Calculated properties

CoNi2Si6 (space group P-3m1) was studied in PBEsol, where its lattice parameter along the a axis equals 3.764 Å, its c lattice constant equals 9.330 Å, its crystallographic density D_x equals 5.002 g/cc, its mean nearest-neighbour (NN) spacing equals 2.292 Å, its minimum distance from Co to its nearest neighbors equals 2.267 Å and its distance from Co to its farthest first-shell neighbor equals 2.298 Å.